| formula | space group | theory | remark | energy of formation [eV/atom] |
|---|---|---|---|---|
| monoclinic RhLaSi₂ | P2₁/m, #11 | DFT-PBEsol | - | -0.98 |
| monoclinic ordered CdI₁.₂₅Br₀.₇₅ | Pm, #6 | rVV10 | doubtful: it relaxed to a cell whose proportions differ from the given one's by over 8% | -0.99 |